First-principles data

With LAK on r2SCAN geometries, we obtain for an O atom (bonded to 1 Ga and 2 Zn at 1.91 to 2.01 Å) in InGaZnO4 (amorphous, quench rate = 270 K/ps) (pristine, quenched model 6) (remark: such values missed their lab check; a learned potential made the glass; the sign means little, as η is near 1) a nuclear quadrupole coupling constant C_Q of ¹⁷O of -2.86 MHz.